Calculated properties

wurtzite AlN(0001) capacitor with shorted RhAl(110) electrodes, 8 cation planes thick, CsCl-type RhAl strained to fit the film, abrupt single-domain model, polarized from bottom to top, with one N moved from the film's outermost layer into the electrode at the bottom interface, one per 83 Å², neutral cell
functional: LDA on r²SCAN+rVV10 geometries
remark: not checked against measurements; the electrode is strained by up to 6.4%; an electrode reconstructed
ΔE for N transfer (film → electrode): 2.37 eV

a shorted capacitor of wurtzite Al0.67Sc0.33N (0001) between Ti-ended TiN(111) electrodes, 8 cation planes thick, ordered alloy with zigzag chains of the rarer cation, rock-salt TiN strained to fit the film, abrupt single-domain model, polarized from bottom to top, with one N moved from the film's outermost layer into the electrode at the bottom interface, one per 55 Å², neutral cell
functional: r²SCAN+rVV10
remark: not checked against measurements; the electrode is strained by up to 5.6%
ΔE for N transfer (film → electrode): 8.64 eV
number of electrons accepted from the defect by the atoms of the bottom electrode itself, from Bader charge analysis: -0.36
electron donation from the defect to the top electrode (TE) atoms by Bader partitioning: -0.54
moved-N Bader charge: -0.97 e
penetration depth of the moved N into the electrode, measured from its first metal plane: 3.18 Å